With r2SCAN+SOC, we obtain for tantalum replacing titanium (TaTi) in Ti2Ni2Ag (P4/mbm, #127) (1 in 12) a DOS within ~0.4 eV of EF of 0.753 states/eV per atom.